DFT results

Ga2AlPSb2 (P3m1) (ε_biax = -1% in the (10-10) plane) was studied in PET-OMat-S (machine-learned potential), where its volume equals 26.7 A^3/atom.
Within GGA-PBEsol, ZnIn2TiO6 (R3) (uniaxial [0001] strain of -4.5%, laterally clamped) (remark: without LO-TO splitting) is found to have a highest-frequency Γ mode without LO–TO splitting of 684 cm⁻¹.